r²SCAN+rVV10 predicts that the band of the umbrella of CH3 bonded to Si (one mode per cell) at the reacting site after the step O-H* + SiMe2(NMe2)2 → O-SiMe(NMe2)2* + CH4 on (101) surface of α-cristobalite SiO2 with 4.9 Q³ silanols/nm² (1.6 nm² supercell) (remark: not checked against measurements; the product may have lower forms) has an infrared intensity (per cell, field normal to the surface) of 6.0 km/mol.
HSE06 on r²SCAN geometries gives an O atom (bonded to 2 In, 1 Ga and 1 Zn; 2.85 Å from the defect) at an O vacancy holding one H (charge -1; as H on metal; the missing O was bonded to 1 In, 1 Ga and 1 Zn; nearest metals Zn at 1.6 Å, Ga at 2.0 Å, In at 2.5 Å, Ga at 3.2 Å and Zn at 3.7 Å) in amorphous InGaZnO4 of low density (4.75 g/cm³) (remark: such values missed their lab check; a learned potential made the glass; metals trap two of the electrons, and in HSE06 such forms are almost never as stable as charge +1) a quadrupole coupling C_Q of ¹⁷O of 3.27 MHz.